1. GeSi3O8 [C2/m, monoclinic], (100) plane strained biaxially by -1.5%: DFT-LDA computed smallest valence-to-conduction band gap at the same k-point 3.990 eV
2. Sn3Si3C4Ge2 [Cm, monoclinic], (001) plane strained biaxially by +2%: DFT (PBEsol) longest center-to-vertex distance in the Ge coordination polyhedron 2.618 Å, (001) out-of-plane strain -1.487 %
3. Mg2CdZnSe4 [Pm]: PBE+D3+SOC computed bandgap energy 1.56 eV
4. RhNi [R-3m], on the lattice of CoNi: r2SCAN meta-GGA near-Fermi-level density of states (DOS, window half-width ≈ 0.2 eV) 1.062 states/eV per atom, average Fermi velocity 4.400 10⁵ m/s, spin polarization P close to the Fermi level -28.02 %, max. atomic spin moment m_s 0.786 μ_B
5. HfS2 (hafnium disulfide) [Pca21, orthorhombic]: DFT-LDA energy per atom referenced to the P42/nmc structure -148.8 meV atom⁻¹
6. TiSnSi2O8 [Pmmm, orthorhombic]: DFT (PBE) volume per atom 9.9 Å³/atom
7. cadmium tin oxide CdSn3O4, nanosheet: DFT (PBEsol) (remark: doubtful) valence band maximum below the vacuum level 4.54 eV
8. Ag3Sb [Pmm2]: DFT (PBEsol) near-Fermi-level density of states (DOS, window half-width ≈ 0.2 eV) 0.282 states/eV per atom, average Fermi velocity 9.553 10⁵ m/s
9. Ti8Si5Ge3 [Pm, monoclinic]: MACE-MPA-0 (machine-learned potential) Hill shear modulus 62.93 GPa, isotropic Young's modulus in the Voigt–Reuss–Hill (VRH) scheme 163.8 GPa, Poisson's ratio from the Hill-averaged bulk and shear moduli 0.301, polycrystalline longitudinal sound velocity 6.644 km/s, S-wave velocity of the polycrystalline material 3.542 km/s, Debye temperature from elastic constants 474.2 K
10. rubidium hafnium platinum bromide Rb4HfPtBr12 [P-3m1, trigonal]: DFT (PBEsol) effective mass of electrons 0.84 mₑ
11. scandium aluminum oxide ScAl3O6 [R3, rhombohedral]: r2SCAN meta-GGA bulk modulus K 228 GPa
12. Pb2SeTe [R-3m, rhombohedral], at p = 2 GPa: PET-MAD-S 1.6 (machine-learned potential) volume per atom 31.0 Å³/atom